First-principles data

- TlMgSbBr6 (P-31m): HSE06 calculated E_gap 2.07 eV
- Tl3MnCl5 (#140): PBEsol+SOC total magnetic moment per atom 0.56 μ_B/atom
- CSe2 (R-3c), at 1 GPa: G0W0+BSE electron–hole binding energy of the lowest direct excitonic state 1.427 eV, 589 nm refractive index with excitonic contributions included 2.174
- FeRu6Sb (P4/mmm): PET-OMat-S (machine-learned potential) ΔE_f 0.20 eV/atom
- TaNbC2 (#164), pressure: 4 GPa: PBEsol (remark: doubtful) density of states N(E) averaged over approximately E_F ± 0.2 eV 0.474 states/eV per atom
- BaSr3O3 (#46): SevenNet-l3i5 (machine-learned potential) modulus of rigidity (Hill average) 11.54 GPa, E_Hill 31.77 GPa, Γ-point frequency of the computational cell's topmost phonon branch 323.8 cm⁻¹, ΔE relative to the R3m configuration 3.391 meV atom⁻¹, Voigt-Reuss-Hill Poisson ratio ν_VRH 0.376, polycrystalline P-wave velocity 3.929 km s⁻¹
- Ba2RhAu (#160): PBEsol density of states N(E) averaged over approximately E_F ± 0.2 eV 0.814 states/eV per atom
- MoSn2O6 (#136): HLE17 maximum atom-resolved spin moment 1.803 μ_B, median photon energy hν for optical transitions 6.415 eV
- Hf3SSe2Te3 (P3m1), +0.8% biaxial strain in the (0001) plane: OFR2 density of states N(E) averaged over approximately E_F ± 0.2 eV 0.181 states/eV per atom
- strontium orthostannate (#138): BEEF-vdW cell volume per atom 15.6 Å³ per atom
- Sr3CaO4 (#221): LC-ωPBE calculated E_gap 10.29 eV
- Zr4HfMoN6 (#12): PBEsol calculated E_gap 0.00 eV
- Be2Hg6S5Se3 (#156): PET-OMat-S+D3(BJ) (machine-learned potential) cell volume per atom 23.9 Å³ per atom
- V5Se2S2 (#12), +3.6% equibiaxial strain in (001): r²SCAN cell volume per atom 15.6 Å³ per atom
- C6H10INO2 (#2), pressure: 4 GPa: DD-r2SCANH calculated E_gap 6.31 eV
- MnFeF6 (#148), using the MnNiF6 cell parameters: BLYP total magnetic moment per atom 0.88 μ_B/atom